Simulation summary

| formula | case | theory | d(Si–Cl) for the bond formed by the reaction [Å] | bond order (Mayer) of the Si–Cl bond formed on going from reactants to products |
|---|---|---|---|---|
| first-order saddle point on the gas-phase ligand-exchange pathway from IrCl3 + SiH(CH3)3 to IrHCl2 + SiCl(CH3)3 | triplet channel, reaction step 2 of 2 | ωB97X-D3(BJ) | 2.48 | 0.54 |